[ωB97M-V//ωB97X-D3(BJ)] gas-phase dissociation GaCl(OMe) → Ga(OMe) + Cl (remark: not checked against measurements): bond dissociation energy at 0 K = 2.08 eV
[DD-PBE0 on HSE06 geometries] alpha-quartz O2Si [P3221], defect pair of the Si vacancy and a substitutional Zr impurity at the Si site (VSi–ZrSi), charge -1, spin 1/2, about C1 symmetry, nucleus: O with 1 O at 1.32 Å and 1 Zr at 2.42 Å, part of the defect and with the most spin: isotropic ¹⁷O hyperfine coupling a = -71.8 MHz, axial ¹⁷O hyperfine coupling b (A∥ = a + 2b) = -120 MHz, quadrupole coupling eQVzz/h of ¹⁷O = 18.5 MHz, net spin on the atom (in its Voronoi cell) = 0.700 electrons
[HSE06-D3(BJ)//r2SCAN+rVV10] amorphous Al2O3 film surface with an areal OH density of 7.2/nm², bis(ethylbenzene)molybdenum adsorbed on a full inhibitor layer of ethanol (bound by EtOH + OH* → C2H5O* + H2O; 5.4 per nm²), less one molecule per cell,, 1.11 nm² supercell (remark: not checked against measurements; crowded by its periodic images; one patch of a glass that a learned potential made; the slab has a lower form): molecular adsorption energy (negative if bound) = -1.00 eV
[rev-vdW-DF2] CH2C(CH2)O adsorbed on Ir(111): net Bader charge on the adsorbate = -0.40 e, work function change on adsorption (one adsorbate per 1.03 nm²) = -0.53 eV, highest harmonic wavenumber of the adsorbate = 3079 cm-1
[transition-state theory on r2SCAN+rVV10] Ru(0001) (clean surface), reaction Hf(NMe2)4 → Hf(NMe2)3* + NMe2* (Hf(NMe2)4 = tetrakis(dimethylamido)hafnium) at a full inhibitor layer of N,N-dimethylaniline (bound by PhNMe2 → C8H10N* + ½ H2; 1.9 per nm²), 1.57 nm² slab cell, gas phase at 10 Pa (remark: not checked against measurements; from a constrained structure, not a true saddle; the inhibitors move aside, over an unknown barrier; the product can fall back, so it assumes a further step that takes 1 s; with estimated vibrations): log10 of the net rate per site in s⁻¹, ignoring competing reactions (150 °C) = -19.4, log10 of the net rate per site in s⁻¹, ignoring competing reactions (250 °C) = -19.0, log10 of the net rate per site in s⁻¹, ignoring competing reactions (350 °C) = -19.1
[rev-vdW-DF2] the reaction OOH* → OH* + O* on W(110) (remark: not checked against measurements): reaction energy (each species adsorbed separately) = -5.48 eV
[r2SCAN+rVV10] P42/nmc tetragonal ZrO2, Y on 18.8% of cation sites, compensating O vacancies on 4.69% of O sites, fully relaxed, single Zr26Y6O61 SQS (remark: nearer to cubic than to tetragonal): shortest edge of the pseudocubic cell = 5.139 Å, middle edge of the pseudocubic cell = 5.142 Å, longest edge of the pseudocubic cell = 5.146 Å
[B2GP-PLYP-D3(BJ)//ωB97X-D3(BJ)] reaction Si(NH2)4(g) + e⁻ → Si(NH2)3⁺(g) + NH2⁻(g) + e⁻ (remark: not checked against measurements): thermochemical threshold energy at 0 K = 9.45 eV